DFT results

Task: estimate the PBEsol on rescaled r2SCAN geometries result for interstitial N paired with Mn substituting for Ru in Ru in P6₃/mmc (96-site supercell) (remark: not checked against measurements; the functionals find different magnetic states).
Answer: binding energy (of the most stable configuration found, positive if they attract) 0.588 eV

Task: estimate the rev-vdW-DF2 result for Ta(NH)F₅* dissociation to Ta(NH)F₄* + F* over ε-TaN(10-11) with N termination (remark: this method missed its lab check).
Answer: activation barrier from the adsorbed reactant 0.08 eV